DFT results

Formula  Symmetry  Case  Theory  Remark  Result
NbRu2RhAl2  P4mm  (110) surface, 6.5 Å film  DFT-PBEsol  -  N(E) within ~0.2 eV of EF 0.771 states/eV per atom
CaScCu2Ga2 intermetallic  P-3m1  (11-20) slab, 4.3 Å thin film  r²SCAN+D3(BJ)-ATM  -  N(E) within ~0.2 eV of EF 0.520 states/eV per atom
AgZnGa intermetallic  P3m1  (11-20) slab, 7.3 Å thin film  DFT-PBEsol  -  N(E) within ~0.2 eV of EF 0.395 states/eV per atom
BaRhCu2 intermetallic  R3m  -  DFT (r2SCAN)  -  N(E) within ~0.2 eV of EF 0.464 states/eV per atom; ⟨vF⟩ 5.495 10⁵ m/s
YPd2Ge2 (yttrium palladium germanide)  I4/mmm  -  SCAN+rVV10  -  N(E) within ~0.2 eV of EF 0.497 states/eV per atom
Zr3Nb2N5 (zirconium niobium nitride)  C2/m  (100) slab, 18.4 Å thin film  DFT-PBEsol  -  N(E) within ~0.2 eV of EF 0.363 states/eV per atom
Hf3Zn2 intermetallic  P4/mmm  -  WC  -  N(E) within ~0.2 eV of EF 0.609 states/eV per atom
Au4Ag3Sn2 intermetallic  C2/m  (110) slab, 7.7 Å thin film  MS1  -  N(E) within ~0.2 eV of EF 0.333 states/eV per atom
Hf5Fe4Zn intermetallic  P4/mmm  -  hybrid DFT (HSE06)  doubtful  N(E) within ~0.2 eV of EF 0.147 states/eV per atom
Y2PtSi (yttrium platinum silicide)  Amm2  -  DFT-PBEsol  -  N(E) within ~0.2 eV of EF 0.665 states/eV per atom; ⟨vF⟩ 3.026 10⁵ m/s; GH 41.76 GPa; Hill-averaged Young's modulus 109.9 GPa; νH 0.316; longitudinal wave velocity of the polycrystalline aggregate 4.491 km s⁻¹
CaCdPb intermetallic  P-62m  (10-10) slab, 20.0 Å thin film  DFT (LDA)  -  N(E) within ~0.2 eV of EF 0.291 states/eV per atom
Ru2NiCu intermetallic  P4/mmm  (110) slab, 7.2 Å thin film  DFT (r2SCAN)  -  N(E) within ~0.2 eV of EF 1.647 states/eV per atom
CO2Zr6  -  film with its surfaces parallel to the (10-10) planes, ~15 Å thick, indexed on the ordered crystal's axes  DFT (r2SCAN)  -  N(E) within ~0.2 eV of EF 0.735 states/eV per atom
HgPSb  P3m1  -  hybrid DFT (HSE06)  -  N(E) within ~0.2 eV of EF 0.248 states/eV per atom; ⟨vF⟩ 10.75 10⁵ m/s
RhNi4Cu4 intermetallic  I4/mmm  (001) slab, 7.0 Å thin film  hybrid DFT (HSE06)  -  N(E) within ~0.2 eV of EF 0.185 states/eV per atom; largest single-site spin moment (m_max) 0.951 Bohr magnetons
Y2PdGe (yttrium palladium germanide)  P21/m  (100) slab, 10.8 Å thin film  DFT-PBEsol  -  N(E) within ~0.2 eV of EF 0.372 states/eV per atom
Ba3Au3Ag2 intermetallic  Cmcm  (110) slab, 8.8 Å thin film  HSE03  -  N(E) within ~0.2 eV of EF 0.540 states/eV per atom
Nb5Fe intermetallic  Cmmm  -  DFT (r2SCAN)  -  N(E) within ~0.2 eV of EF 0.885 states/eV per atom; spin polarization near EF 5.01 %; largest single-site spin moment (m_max) 1.808 Bohr magnetons
Ru3Co2Ni intermetallic  P3m1  -  hybrid DFT (HSE06)  -  N(E) within ~0.2 eV of EF 0.436 states/eV per atom; spin polarization near EF -3.11 %; largest single-site spin moment (m_max) 2.199 Bohr magnetons
AsHf2P(11-20) surface  P63/mmc  3.7 Å thin film  DFT (r2SCAN)  -  N(E) within ~0.2 eV of EF 0.453 states/eV per atom
RhCoP (rhodium cobalt phosphide)  P4/nmm  (100) slab, 14.0 Å thin film  DFT (r2SCAN)  -  N(E) within ~0.2 eV of EF 0.840 states/eV per atom
LiNi2Si (lithium nickel silicide)  Fm-3m  (110) slab, 5.8 Å thin film  mBEEF  -  N(E) within ~0.2 eV of EF 0.504 states/eV per atom
YCuP (yttrium copper phosphide)  P-6m2  (11-20) slab, 9.7 Å thin film  v2-sregTM  -  N(E) within ~0.2 eV of EF 0.596 states/eV per atom
SrAu2Al2 intermetallic  P4/nmm  -  hybrid DFT (HSE06)  -  N(E) within ~0.2 eV of EF 0.366 states/eV per atom